Calculated properties

When the gas-phase ion-pair formation e⁻ + SnMe3(SiH3) → SnMe2(SiH3)⁺ + CH3⁻ + e⁻ is calculated with r2SCAN-D4//ωB97X-D3(BJ) (remark: not checked against measurements), the 0 K thermochemical limit for the reaction is 9.27 eV.